First-principles data

1. Sc5MnCu4 (P4/mmm): HISS density of states within about 0.2 eV of the Fermi level 0.514 states/eV per atom, spin polarisation near the Fermi level -0.06 %, largest spin moment on one atom 4.087 μB